DFT-r2SCAN predicts that 9R-BaRuO3 (R-3m) (+0.75% uniaxial strain along [1-100]) has a density of states within about 0.4 eV of the Fermi energy of 0.592 states/eV per atom, a strain-induced change in total energy of 0.288 meV per atom and a uniaxial stress σ (positive in tension) of 1.080 GPa. LDA (VWN) gives tetragonal IrMn (#123) (+0.5% (001) biaxial strain) a density of states within about 0.4 eV of the Fermi energy of 1.014 states/eV per atom and a maximum atom-resolved spin moment of 1.817 μ_B. DFT-r2SCAN gives tetragonal Pd₄Co₄Si₃Ge (#107) (lattice fixed to that of Pd₄Pt₄Si₃Ge) a density of states within about 0.4 eV of the Fermi energy of 0.575 states/eV per atom, a spin polarisation near the Fermi level of -63.09 % and a maximum atom-resolved spin moment of 1.206 μ_B. DFT-PBEsol gives tetragonal Hf₄MoGa (#124) a density of states within about 0.4 eV of the Fermi energy of 0.932 states/eV per atom. DFT-r2SCAN gives triclinic Pd₂Cu₁₃ (#2) (-1.5% (001) biaxial strain) a density of states within about 0.4 eV of the Fermi energy of 0.308 states/eV per atom, a strain-induced change in total energy of 3.248 meV per atom and an average in-plane stress (tensile positive) of -2.845 GPa. r2SCAN+SOC predicts that monoclinic Hf₃TiRh₄As₄ (#6) (remark: doubtful: the average over energy may be far from the value at the Fermi level itself, and can even change the other way) has a density of states within about 0.4 eV of the Fermi energy of 0.273 states/eV per atom. DFT-HSE06 predicts that tetragonal NpNi₂Pb₂ (#139) has a density of states within about 0.4 eV of the Fermi energy of 0.679 states/eV per atom and a spin polarisation near the Fermi level of 22.50 %. SCAN+rVV10 gives tetragonal Ni₆InGaN (#131) a density of states within about 0.4 eV of the Fermi energy of 0.586 states/eV per atom. r2SCAN+D3(BJ) gives trigonal Sn₃VS₃Se₅ (#156) a density of states within about 0.4 eV of the Fermi energy of 0.392 states/eV per atom, a spin polarisation near the Fermi level of 18.93 % and a maximum atom-resolved spin moment of 1.720 μ_B. DFT-PBEsol gives OsBi6O12 (R-3) a density of states within about 0.4 eV of the Fermi energy of 0.317 states/eV per atom. DFT-r2SCAN predicts that Zr7C3N4 (R-3m) (-0.5% uniaxial strain along [11-20]) has a density of states within about 0.4 eV of the Fermi energy of 0.258 states/eV per atom, a strain-induced change in total energy of 0.457 meV per atom and a uniaxial stress σ (positive in tension) of -2.144 GPa. SCAN+rVV10 predicts that SnP4S7 (P-3m1) has a density of states within about 0.4 eV of the Fermi energy of 0.243 states/eV per atom. DFT-PBEsol gives Mn2AlSi (I4/mmm) (no spin) a density of states within about 0.4 eV of the Fermi energy of 1.433 states/eV per atom and an energy relative to the FM-initialized state of 60.12 meV per Mn atom. DFT-r2SCAN predicts that tetragonal Ti₈Fe₆CoIr (#139) (remark: doubtful) has a density of states within about 0.4 eV of the Fermi energy of 0.515 states/eV per atom, a spin polarisation near the Fermi level of 28.10 %, a Hill-averaged shear modulus GH of 88.44 GPa, a VRH-averaged elastic modulus E of 217.4 GPa, a C11 of 244.1 GPa and a C12 of 79.32 GPa. AM05 predicts that BaNi4O8 (R-3m) has a density of states within about 0.4 eV of the Fermi energy of 0.638 states/eV per atom, a spin polarisation near the Fermi level of 38.36 % and a maximum atom-resolved spin moment of 1.030 μ_B. DFT-HSE06 gives orthorhombic Pt₆Pd₅Si (#65) a density of states within about 0.4 eV of the Fermi energy of 0.804 states/eV per atom.